ferroelectric Pca2_1 Hf0.5Zr0.5O2(111) film sandwiched between Ru(0001) electrodes under short-circuit conditions, 6 cation planes, ordered alloy film, hcp Ru strained in-plane to the film, monodomain with abrupt interfaces, P from cubic fluorite, top electrode's first atomic layer swapped entirely for Mo, down-polarized (away from the top interface) | PBEsol on r2SCAN+rVV10 geometries (remark: not checked against measurements) | shift of the top interface's electron barrier from the unmodified interface's -0.58 eV
a shorted capacitor of polar (Pca21) Hf0.5Zr0.5O2 (001) between Mo(110) electrodes, 8 cation planes thick, ordered alloy, bcc Mo strained to fit the film, abrupt single-domain model, polarization counted from cubic fluorite, with Pt in place of the metal of the electrode's first plane at its top interface, polarized toward the top interface | RPBE on r2SCAN+rVV10 geometries (remark: not checked against measurements; an electrode reconstructed) | shift of the top interface's electron barrier from the unmodified interface's 1.62 eV